Computed values

formula	symmetry	theory	result
RhCuSr2O5	Cmc2_1	r2SCAN+U	net moment 0.00 μB per atom
TiScP	Pnma	r2SCAN	electrons per atom (filled shells, Sc 3d) 2.0; band centre from the Fermi level (filled shells, Sc 3d) -1.85 eV; electrons per atom (filled shells, Ti 3d) 3.0; band centre from the Fermi level (filled shells, Ti 3d) -1.67 eV; electrons per atom (filled shells, P 3p) 4.0; band centre from the Fermi level (filled shells, P 3p) -3.96 eV
YSc3Rh2	Pmc21	r2SCAN	mean Bader basin volume (Y) 17.1 Å³; mean Bader basin volume (Sc) 12.8 Å³; mean Bader basin volume (Rh) 35.2 Å³
Pt9Mn2Sc	P4/mmm	r2SCAN	mean Bader charge (Sc) 1.72 e; mean Bader charge (Mn) 1.12 e; mean Bader charge (Pt) -0.44 e
Ir2MgSr2	Immm	r2SCAN	quadrupole coupling size (Mg) 14.5 MHz; highest NQR line (Mg) 3.87 MHz
SnAu2Ba5	I4/mcm	r2SCAN	electrons outside the atoms per formula unit 0.07
Ba2Ir2Zn3Ga	Cm	r2SCAN	electrons per atom (filled shells, Ba 5p) 6.0; band centre from the Fermi level (filled shells, Ba 5p) -13.76 eV; electrons per atom (filled shells, Ir 5d) 8.6; band centre from the Fermi level (filled shells, Ir 5d) -2.25 eV; electrons per atom (filled shells, Zn 3d) 10; band centre from the Fermi level (filled shells, Zn 3d) -7.25 eV
Ag2SHCl	P4mm	r2SCAN+rVV10	electrons per atom (filled shells, Ag 4d) 9.9; band centre from the valence band top (filled shells, Ag 4d) -2.97 eV; electrons per atom (filled shells, H 1s) 0.5; band centre from the valence band top (filled shells, H 1s) -6.43 eV; electrons per atom (filled shells, S 3p) 4.7; band centre from the valence band top (filled shells, S 3p) -4.25 eV